Calculations on La2Mn2Ge2C [C2/m, #12] with DFT (r2SCAN) yield an elastic shear modulus of 55.5 GPa, an E of 136 GPa, a Poisson ratio of 0.22, a mass density of 6.58 g cm⁻³, a bulk modulus (K) of 80.3 GPa and a universal elastic anisotropy index of 0.70.
Calculations on GdCu2Si2 [I4/mmm, #139] with DFT (r2SCAN) yield an elastic shear modulus of 80.3 GPa, an E of 198 GPa, a Poisson ratio of 0.23, a mass density of 7.17 g cm⁻³, a bulk modulus (K) of 123 GPa and a universal elastic anisotropy index of 0.17.